{"formula": "2H-LiNbS2", "case": "temperature: 600 K", "xc": "r2SCAN", "single-grain lattice thermal conductivity κl (a axis, 100 nm grain) [W/m·K]": 7.0, "b-axis lattice thermal conductivity of a single 100 nm grain [W/m·K]": 7.0, "intragrain lattice thermal conductivity along c for a grain size of 100 nm [W/m·K]": 1.1}
{"formula": "tetragonal TiGeSb", "sg": "#129", "xc": "r2SCAN", "resistivity at room temperature with current parallel to a [μΩ-cm]": 19, "c-axis resistivity at room temperature [μΩ-cm]": 72}
{"formula": "tetragonal MgGa2SnAs4", "sg": "#121", "case": "free holes", "xc": "r²SCAN + spin-orbit coupling", "remark": "The undoped crystal's own electrons and holes change the coefficient by 10 μV/K or more up to 10¹⁸ per cm³ at 900 K, and the second set's often at heavier doping and lower temperature too. Those values hang on the gap, and on giving electrons and holes the same relaxation time. r2SCAN usually makes a gap too narrow. HSE06 gives these bands a gap of 1.10 eV", "peak τ-scaled power factor σS²/τ at room temperature [×10¹⁰ W/(m K² s)]": 8.9, "peak τ-scaled power factor σS²/τ at 600 K [×10¹⁰ W/(m K² s)]": 32, "peak τ-scaled power factor σS²/τ at 900 K [×10¹⁰ W/(m K² s)]": 61}
{"formula": "monoclinic Ga3AlN4", "sg": "#8", "xc": "r2SCAN", "root mean square displacement (RMSD) of nitrogen atoms along a single axis at 0 K [pm]": 4.8, "root mean square displacement (RMSD) of nitrogen atoms along a single axis at room temperature [pm]": 6.1, "root mean square displacement (RMSD) of aluminum atoms along a single axis at 0 K [pm]": 4.2, "root mean square displacement (RMSD) of aluminum atoms along a single axis at room temperature [pm]": 5.7, "root mean square displacement (RMSD) of gallium atoms along a single axis at 0 K [pm]": 3.5, "root mean square displacement (RMSD) of gallium atoms along a single axis at room temperature [pm]": 5.7}